Relaxed structures from a DFT study of Si on In's site at the perfect screw dislocation in InP (F-43m)

They can include metastable forms and reference structures, such as a clean host or a free molecule. Learned potentials proposed many of the starting structures, and made any amorphous part.

The defect in the dipole's cell (In287P288Si, charge +1), relaxed in r2SCAN:
576
Lattice="22.1075 -20.4519 2.0873 21.4886 20.4519 -2.0897 0 0 16.707" pbc="T T T"
In 31.322 10.631 -1.021
P 14.397 9.724 -0.796
P 28.913 9.792 -0.768
In 14.391 7.167 -0.704
P 26.489 6.441 -0.604
P 21.647 9.807 -0.569
In 16.803 10.592 -0.637
In 24.054 10.68 -0.612
P 16.803 13.149 -0.605
In 26.464 14.099 -0.635
P 19.252 6.377 -0.543
In 21.655 7.252 -0.524
P 24.05 13.235 -0.539
In 19.207 14.023 -0.511
In 19.291 3.825 -0.381
P 19.186 16.577 -0.347
In 21.586 17.461 -0.325
In 42.376 0.418 0.026
P 21.496 20.007 -0.024
In 6.025 0.494 0.107
In 31.232 0.565 0.203
P 26.747 -3.799 0.408
In 14.7 -3.076 0.413
P 5.918 3.033 0.417
In 37.413 3.751 0.447
In 29.157 -2.934 0.509
P 35.001 2.819 0.635
P 12.349 -4.053 0.739
In 8.327 3.847 0.679
In 12.285 -6.571 0.819
P 8.329 6.414 0.784
P 31.629 -7.213 0.859
In 32.542 7.167 0.93
P 32.522 9.733 1.032
P 10.748 9.779 1.019
In 10.746 7.212 1.132
P 9.838 -7.265 1.187
In 34.024 -6.361 1.232
In 13.17 10.593 1.249
P 33.984 -3.76 1.329
P 30.109 6.235 1.271
In 27.693 10.686 1.329
P 13.235 2.89 1.38
Si 30.123 3.946 1.36
P 15.616 6.34 1.421
P 27.7 13.247 1.416
P 11.153 -0.617 1.522
In 18.024 7.205 1.529
In 25.269 7.29 1.488
P 18.017 9.762 1.467
P 25.277 9.842 1.465
In 20.424 10.635 1.521
In 15.579 14.003 1.468
P 4.946 -3.794 1.645
In 36.429 -3.031 1.634
In 7.343 -2.882 1.565
P 27.967 3.115 1.599
In 15.633 3.78 1.584
P 22.872 6.408 1.571
P 20.416 13.19 1.577
In 22.822 14.063 1.569
P 20.512 2.968 1.736
In 22.91 3.854 1.725
P 22.79 16.615 1.746
P 36.249 -0.483 1.974
In 13.462 0.381 2.004
In 27.769 0.482 1.975
P 18.207 -0.467 2.111
P 25.383 -0.369 2.061
In 20.598 0.423 2.059
In 38.692 0.386 2.087
In 2.387 0.453 2.083
P 7.239 -0.36 2.173
P 20.801 -17.487 2.407
In 23.206 -16.602 2.414
P 23.119 -3.816 2.39
In 18.282 -3.018 2.386
In 25.521 -2.923 2.445
P 15.882 -3.902 2.526
P 38.634 2.924 2.507
In 4.718 3.874 2.522
P 23.181 -14.046 2.565
In 18.333 -13.257 2.605
In 25.589 -13.177 2.645
In 20.739 -9.819 2.614
P 20.734 -7.258 2.559
In 23.141 -6.377 2.567
P 15.917 -14.138 2.711
P 18.328 -10.698 2.668
P 25.589 -10.615 2.672
P 28.003 -7.178 2.722
In 15.885 -6.459 2.666
P 30.457 -3.752 2.706
In 11.038 -3.024 2.697
In 27.997 -9.74 2.815
P 9.555 3.122 2.839
In 33.763 3.789 2.791
In 13.466 -9.886 2.887
P 13.478 -7.328 2.921
In 30.423 -6.331 2.907
P 33.789 6.345 2.966
In 9.487 0.586 3.089
In 31.273 0.6 3.115
P 31.239 3.216 3.209
In 31.328 10.654 3.156
P 35.28 -7.299 3.297
In 8.628 -6.339 3.317
P 11.984 6.347 3.271
In 11.991 3.775 3.392
In 28.904 7.229 3.389
P 14.379 9.766 3.385
P 28.92 9.792 3.372
P 8.665 -3.766 3.516
In 32.826 -3.002 3.516
In 14.392 7.201 3.476
In 16.795 10.608 3.54
In 26.461 14.089 3.533
P 19.243 6.358 3.634
P 26.487 6.44 3.569
P 21.644 9.796 3.607
In 24.05 10.669 3.567
P 16.786 13.168 3.571
P 24.05 13.224 3.635
P 37.677 -3.891 3.695
P 16.862 2.921 3.719
In 26.57 3.899 3.693
In 21.646 7.24 3.652
In 19.195 14.035 3.669
In 3.705 -2.955 3.78
In 40.078 -3.016 3.836
P 24.168 3.009 3.807
In 19.27 3.802 3.796
P 19.164 16.591 3.835
In 21.567 17.472 3.859
P 39.994 -0.466 4.111
P 29.049 -0.341 4.064
In 16.898 0.383 4.135
In 24.197 0.464 4.139
P 14.461 -0.489 4.249
P 3.536 -0.421 4.164
P 21.822 -0.436 4.156
In 35.256 0.387 4.218
In 42.389 0.419 4.163
In 5.908 0.453 4.248
P 21.459 20.018 4.165
P 24.423 -17.454 4.483
In 19.563 -16.65 4.517
P 19.504 -3.869 4.481
In 21.902 -2.984 4.459
In 19.522 -6.423 4.643
P 26.745 -3.774 4.583
In 14.634 -3.035 4.586
P 5.943 3.015 4.596
In 37.392 3.781 4.639
P 19.549 -14.092 4.678
P 26.801 -14.022 4.739
In 21.96 -13.212 4.658
P 21.955 -10.652 4.704
In 24.366 -9.777 4.745
P 17.117 -7.3 4.737
P 24.361 -7.215 4.675
In 29.144 -2.88 4.665
P 32.935 -0.578 4.701
In 14.721 -13.275 4.836
In 17.121 -9.854 4.769
In 26.77 -6.34 4.775
P 34.972 2.896 4.825
In 29.21 -13.171 4.926
P 14.712 -10.726 4.929
P 29.208 -10.614 4.919
P 12.194 -3.786 4.886
In 8.326 3.962 4.901
P 31.633 -7.246 5.038
In 12.229 -6.379 4.986
P 8.316 6.495 4.974
In 32.555 7.225 5.102
In 31.628 -9.808 5.153
P 10.75 9.792 5.199
P 32.551 9.783 5.203
In 10.754 7.228 5.307
P 9.832 -7.232 5.363
In 34.078 -6.552 5.397
P 34.137 -4.027 5.475
In 30.095 3.872 5.524
P 30.138 6.424 5.454
In 13.169 10.602 5.466
In 27.691 10.672 5.486
P 13.218 2.828 5.59
P 15.609 6.318 5.591
P 18.016 9.757 5.636
P 25.277 9.827 5.639
P 27.685 13.23 5.587
In 7.367 -2.927 5.715
P 22.871 6.405 5.745
In 18.017 7.196 5.703
In 25.271 7.274 5.675
In 20.424 10.633 5.695
P 20.421 13.191 5.746
In 15.577 13.996 5.664
In 22.829 14.068 5.74
P 4.955 -3.809 5.814
In 36.494 -3.069 5.807
P 27.712 3.03 5.806
In 15.619 3.751 5.769
P 20.52 2.969 5.901
In 22.925 3.853 5.884
P 22.805 16.623 5.911
In 9.463 0.55 6.041
In 27.814 0.49 6.126
P 18.202 -0.476 6.205
P 36.559 -0.525 6.177
P 25.418 -0.398 6.24
In 20.584 0.421 6.194
P 7.124 -0.421 6.299
In 38.895 0.403 6.268
In 2.368 0.452 6.296
In 13.358 0.345 6.435
In 18.271 -3.02 6.542
P 20.794 -17.489 6.576
In 23.199 -16.608 6.583
P 23.117 -3.827 6.578
In 25.517 -2.939 6.635
P 23.18 -14.052 6.738
P 20.733 -7.259 6.742
In 23.141 -6.384 6.749
P 15.875 -3.906 6.657
P 38.658 2.93 6.67
In 4.71 3.873 6.673
In 18.336 -13.248 6.785
In 25.588 -13.178 6.821
P 25.581 -10.62 6.845
In 20.74 -9.817 6.794
In 15.892 -6.46 6.824
P 30.41 -3.795 6.849
P 15.922 -14.115 6.905
P 18.329 -10.69 6.851
P 27.987 -7.204 6.891
In 13.485 -9.86 7.024
In 27.994 -9.765 6.985
P 13.479 -7.305 7.017
P 32.939 -0.597 6.964
P 9.546 2.985 6.969
In 33.733 3.788 7.04
In 30.401 -6.358 7.069
In 11.044 -3.132 7.128
P 33.771 6.352 7.143
In 31.324 10.647 7.336
In 32.835 -3.119 7.442
P 11.97 6.341 7.443
In 8.607 -6.36 7.506
In 11.944 3.774 7.545
In 28.893 7.298 7.548
P 35.27 -7.291 7.554
P 11.154 -0.616 7.61
P 31.33 2.998 7.583
P 14.396 9.726 7.558
P 28.901 9.844 7.561
P 8.615 -3.802 7.728
In 14.392 7.168 7.65
In 16.804 10.592 7.717
In 24.06 10.677 7.74
P 16.802 13.15 7.748
In 26.468 14.096 7.71
P 19.254 6.376 7.81
P 26.494 6.429 7.751
In 21.658 7.248 7.831
P 21.652 9.804 7.783
P 24.054 13.233 7.812
In 19.206 14.024 7.844
P 37.664 -3.9 7.917
In 3.721 -2.942 7.946
P 16.898 2.937 7.899
In 26.505 3.876 7.908
In 40.063 -3.02 8.034
P 24.11 3.001 8.004
In 19.295 3.824 7.965
P 19.185 16.578 8.006
In 21.585 17.461 8.029
In 35.146 0.351 8.145
P 3.622 -0.403 8.338
P 21.771 -0.436 8.324
P 28.918 -0.42 8.278
In 17.105 0.408 8.306
In 24.163 0.452 8.283
P 21.495 20.007 8.329
P 14.775 -0.531 8.399
P 39.985 -0.476 8.372
In 42.371 0.418 8.38
In 6.023 0.495 8.46
In 31.249 0.563 8.531
In 21.877 -2.983 8.63
P 24.412 -17.451 8.66
In 19.574 -16.634 8.692
P 19.477 -3.864 8.653
In 21.967 -13.212 8.833
In 19.508 -6.42 8.82
P 26.749 -3.804 8.764
In 14.702 -3.071 8.765
P 5.917 3.034 8.769
In 37.402 3.751 8.807
P 19.558 -14.083 8.854
P 26.803 -14.021 8.916
P 21.958 -10.656 8.88
In 17.109 -9.847 8.949
In 24.367 -9.785 8.925
P 17.099 -7.289 8.917
P 24.359 -7.228 8.854
In 29.16 -2.93 8.864
In 14.7 -13.253 9.02
In 26.768 -6.361 8.953
P 34.996 2.832 8.994
In 8.327 3.847 9.032
In 29.206 -13.149 9.135
P 14.691 -10.691 9.107
P 29.212 -10.593 9.108
P 12.351 -4.045 9.091
P 8.329 6.415 9.137
P 31.628 -7.216 9.213
In 12.288 -6.562 9.172
In 31.638 -9.787 9.335
In 32.556 7.237 9.278
P 10.748 9.779 9.373
P 32.555 9.795 9.386
P 9.841 -7.249 9.538
In 10.746 7.212 9.485
In 34.023 -6.366 9.587
P 30.121 6.492 9.615
In 13.169 10.593 9.604
P 33.985 -3.768 9.685
P 13.241 2.892 9.734
In 30.123 3.961 9.694
In 27.694 10.701 9.682
P 15.619 6.34 9.775
In 25.28 7.284 9.843
P 18.021 9.761 9.82
P 25.282 9.84 9.818
P 27.701 13.261 9.769
In 15.578 14.001 9.821
In 7.344 -2.881 9.916
P 11.155 -0.614 9.873
In 15.64 3.781 9.938
P 22.877 6.406 9.926
In 18.028 7.203 9.883
In 20.429 10.632 9.874
P 20.419 13.188 9.929
In 22.826 14.061 9.921
P 4.948 -3.796 9.994
In 36.426 -3.029 9.989
P 27.745 3.011 9.976
P 20.501 2.966 10.091
In 22.897 3.851 10.082
P 22.792 16.614 10.098
P 36.244 -0.481 10.332
In 27.697 0.447 10.327
P 25.329 -0.423 10.412
In 13.464 0.384 10.357
In 20.593 0.421 10.412
In 38.685 0.387 10.444
In 2.387 0.451 10.438
P 18.203 -0.465 10.464
P 7.239 -0.36 10.525
P 23.097 -3.84 10.743
In 18.284 -3.014 10.738
P 20.791 -17.486 10.757
In 23.199 -16.603 10.767
In 25.497 -2.959 10.799
P 23.178 -14.048 10.918
P 20.725 -7.268 10.912
In 23.131 -6.394 10.921
P 15.885 -3.892 10.879
P 38.631 2.924 10.866
In 4.716 3.873 10.875
In 18.33 -13.26 10.96
In 25.587 -13.18 10.998
P 18.326 -10.701 11.021
P 25.586 -10.618 11.025
In 20.736 -9.826 10.967
In 15.896 -6.446 11.019
P 15.917 -14.137 11.066
P 28.001 -7.183 11.076
P 30.457 -3.76 11.061
In 11.041 -3.018 11.05
In 13.49 -9.852 11.24
In 27.995 -9.744 11.168
P 9.556 3.123 11.192
In 33.778 3.774 11.201
P 13.491 -7.3 11.276
In 30.422 -6.336 11.26
P 33.785 6.341 11.307
In 9.487 0.587 11.441
In 31.272 0.596 11.484
In 31.333 10.675 11.509
P 11.984 6.348 11.625
P 35.278 -7.299 11.655
In 8.63 -6.33 11.671
In 11.992 3.775 11.745
In 28.901 7.297 11.738
P 14.38 9.766 11.738
P 31.343 3.127 11.788
In 14.393 7.2 11.829
P 28.913 9.85 11.75
P 8.667 -3.758 11.869
In 32.828 -3.02 11.877
P 26.499 6.437 11.925
In 16.796 10.607 11.892
In 24.057 10.669 11.919
P 16.788 13.167 11.923
In 26.466 14.084 11.895
P 37.677 -3.894 12.047
In 26.519 3.884 12.041
P 19.247 6.358 11.99
In 21.652 7.237 12.008
P 21.65 9.794 11.962
P 24.053 13.224 11.989
In 19.197 14.033 12.021
In 3.709 -2.961 12.133
P 16.868 2.922 12.078
In 40.077 -3.017 12.19
P 24.126 3.003 12.183
In 19.278 3.801 12.16
P 19.166 16.59 12.187
In 21.57 17.471 12.211
P 29.032 -0.363 12.397
P 39.994 -0.467 12.464
P 3.537 -0.425 12.517
P 21.808 -0.443 12.513
In 16.901 0.385 12.492
In 42.389 0.418 12.516
In 24.181 0.456 12.49
P 21.461 20.017 12.517
P 14.463 -0.485 12.604
In 35.245 0.385 12.578
In 5.909 0.451 12.601
P 24.421 -17.455 12.834
P 19.498 -3.873 12.835
In 21.894 -2.99 12.813
In 19.559 -16.652 12.873
P 26.736 -3.789 12.934
In 14.637 -3.03 12.941
P 5.943 3.014 12.948
P 19.548 -14.094 13.032
In 21.959 -13.215 13.013
P 24.357 -7.223 13.029
In 19.52 -6.427 12.998
In 29.132 -2.886 13.011
In 37.409 3.778 13.012
P 26.8 -14.023 13.092
P 21.952 -10.656 13.059
In 17.123 -9.856 13.124
In 24.364 -9.783 13.1
P 17.117 -7.301 13.091
In 26.766 -6.349 13.13
P 32.933 -0.603 13.053
In 14.715 -13.278 13.188
P 12.197 -3.776 13.241
P 34.996 2.894 13.23
In 29.209 -13.172 13.279
P 14.716 -10.727 13.281
P 29.206 -10.615 13.274
In 12.234 -6.368 13.342
In 8.326 3.961 13.254
P 8.315 6.495 13.328
P 31.633 -7.247 13.393
In 32.55 7.227 13.429
In 31.627 -9.809 13.508
P 10.75 9.792 13.553
P 32.55 9.783 13.551
P 9.836 -7.214 13.72
In 10.753 7.228 13.661
In 34.077 -6.554 13.759
P 34.134 -4.03 13.845
P 30.135 6.427 13.798
In 13.169 10.599 13.82
P 13.218 2.828 13.945
P 15.609 6.317 13.944
In 27.693 10.672 13.873
In 30.107 3.878 13.953
In 25.274 7.28 14.013
P 18.016 9.757 13.988
P 25.276 9.832 13.999
In 20.425 10.633 14.045
P 27.685 13.23 13.959
In 15.579 13.992 14.017
In 7.368 -2.927 14.07
P 27.721 3.027 14.145
In 15.619 3.751 14.124
P 22.876 6.405 14.105
In 18.017 7.196 14.056
P 20.422 13.191 14.098
In 22.83 14.068 14.093
P 4.957 -3.813 14.17
In 36.494 -3.077 14.161
P 20.528 2.97 14.273
In 22.934 3.853 14.269
P 22.806 16.623 14.264
In 9.463 0.549 14.394
P 36.562 -0.534 14.526
In 27.812 0.485 14.456
P 18.204 -0.476 14.563
P 25.416 -0.4 14.588
In 20.587 0.421 14.555
In 38.898 0.398 14.623
In 2.371 0.45 14.649
P 7.124 -0.421 14.653
In 13.358 0.345 14.79
P 20.799 -17.489 14.928
In 23.202 -16.609 14.936
P 23.113 -3.828 14.931
In 18.271 -3.021 14.898
P 15.875 -3.907 15.012
In 25.513 -2.94 14.983
P 38.68 2.926 15.032
In 4.713 3.873 15.026
P 23.181 -14.053 15.092
In 18.337 -13.248 15.14
In 20.74 -9.818 15.149
P 20.732 -7.26 15.097
In 23.139 -6.385 15.102
In 25.589 -13.178 15.176
P 18.329 -10.69 15.207
P 25.582 -10.621 15.201
P 27.987 -7.203 15.247
In 15.892 -6.461 15.177
P 30.406 -3.792 15.199
P 15.924 -14.117 15.256
In 27.994 -9.764 15.34
P 32.923 -0.567 15.317
P 9.544 2.984 15.322
In 13.485 -9.861 15.371
P 13.479 -7.306 15.371
In 30.402 -6.355 15.423
In 33.724 3.817 15.435
In 11.043 -3.132 15.484
P 33.76 6.362 15.485
In 32.824 -3.101 15.801
P 11.969 6.34 15.797
P 35.272 -7.294 15.911
In 8.607 -6.359 15.866
In 11.942 3.774 15.898
In 28.902 7.236 15.903
P 11.153 -0.616 15.966
P 8.615 -3.802 16.086
P 31.207 3.098 16.197
In 26.577 3.899 16.249
P 37.667 -3.904 16.271
In 3.722 -2.943 16.301
P 16.895 2.935 16.256
In 40.066 -3.024 16.387
P 24.175 3.012 16.381
In 35.15 0.332 16.491
P 28.916 -0.423 16.618
In 24.183 0.461 16.638
P 39.991 -0.48 16.726
P 3.624 -0.404 16.692
P 21.789 -0.427 16.682
In 17.104 0.406 16.663
P 14.773 -0.535 16.755
P 24.415 -17.452 17.014
In 19.591 -16.633 17.049
P 19.482 -3.861 17.009
In 21.884 -2.976 16.986
P 19.561 -14.082 17.208
In 21.97 -13.209 17.187
P 21.959 -10.653 17.235
P 24.36 -7.224 17.208
In 19.509 -6.418 17.175
P 26.804 -14.02 17.27
In 17.106 -9.849 17.304
In 24.368 -9.782 17.279
P 17.099 -7.291 17.271
In 26.768 -6.357 17.307
In 14.707 -13.257 17.369
In 29.207 -13.148 17.49
P 14.684 -10.698 17.459
P 29.213 -10.591 17.462
In 31.639 -9.785 17.689
